- LiNbO3, (0001) film, about 9 Å thick: LDA ionization potential (IP) 7.02 eV